Calculated properties

LiY(CO₃)₂ [I4̄2d, no. 122] by DFT (r2SCAN) → crystallographic density Dx 3.47 g/cc, energy relative to competing phases 7 meV per atom, cohesive energy 6.10 eV/atom
Sr3V2O8 [R-3m] by DFT (r2SCAN) → crystallographic density Dx 4.48 g/cc, energy relative to competing phases -90 meV per atom, cohesive energy 6.01 eV/atom
DyCuPb [P63mc] by DFT-PBEsol → crystallographic density Dx 11.12 g/cc, energy relative to competing phases 14 meV per atom, electronic density of states at the Fermi level N(EF) 0.14 per eV per atom
BaAu₂S₂ [I4₁/amd, no. 141] by r2SCAN+rVV10 → crystallographic density Dx 7.50 g/cc, energy relative to competing phases -43 meV per atom, cohesive energy 4.24 eV/atom
TiFe₆Ga₆ [Immm, no. 71] by DFT (r2SCAN) → crystallographic density Dx 7.48 g/cc, energy relative to competing phases -6 meV per atom, cohesive energy 4.04 eV/atom, electronic density of states at the Fermi level N(EF) 0.42 per eV per atom
AgZnInTe₃ [C222₁, no. 20] by r2SCAN+rVV10 → crystallographic density Dx 5.88 g/cc, energy relative to competing phases 10 meV per atom, cohesive energy 2.89 eV/atom
MnFe₆Ge [Fm3̄m, no. 225] by DFT (r2SCAN) → crystallographic density Dx 7.98 g/cc, energy relative to competing phases 100 meV per atom, cohesive energy 4.35 eV/atom, electronic density of states at the Fermi level N(EF) 0.68 per eV per atom
Ga3AlN4 [Cm] by DFT (r2SCAN) → crystallographic density Dx 5.43 g/cc, energy relative to competing phases 5 meV per atom, cohesive energy 4.78 eV/atom
BaZnGeSe₄ [Ama2, no. 40] by DFT (r2SCAN) → crystallographic density Dx 4.78 g/cc, energy relative to competing phases -3 meV per atom, cohesive energy 3.62 eV/atom; vs lab value: density 4.897 g/cm³ (orthorhombic, from X-ray cell)
Ti7TaC8 [Fm-3m] by DFT (r2SCAN) → crystallographic density Dx 6.19 g/cc, energy relative to competing phases -2 meV per atom, cohesive energy 7.32 eV/atom, electronic density of states at the Fermi level N(EF) 0.17 per eV per atom
La₃AgSn₃ [C2/m, no. 12] by DFT (r2SCAN) → crystallographic density Dx 7.02 g/cc, energy relative to competing phases 27 meV per atom, cohesive energy 4.30 eV/atom, electronic density of states at the Fermi level N(EF) 0.46 per eV per atom
CsNbN2 [I-42d] by r2SCAN+rVV10 → crystallographic density Dx 5.05 g/cc, cohesive energy 5.34 eV/atom